DFT results

r²SCAN run on MgY2HfO6 [R-3], on the lattice of MgLa2HfO6 finished: mean distance to the nearest neighbour = 2.131 Å, mean distance from the Y site to its 3 nearest neighbours = 2.251 Å
r²SCAN run on Mg3ZnO4 [P4/nmm], -2.25% biaxial strain in the (001) plane, other dimensions held finished: mean distance to the nearest neighbour = 2.062 Å, shortest distance from O to its first shell of neighbours = 2.062 Å, longest distance from O to its first shell of neighbours = 2.142 Å